formula  symmetry  system  theory  calculated VBM–CBM gap [eV]
CaZnCl4  -  2D sheet  HSE06  5.9
ZnB2I8  P-3m1  -  LDA  0.3